| Compound | Space group | System | Functional | Theoretical E<sub>g</sub> [eV] |
|---|---|---|---|---|
| Ge2Si | P3m1 | (11-20) surface, 5.9 Å film, hydrogen-capped | HSE06@PBE | 2.14 |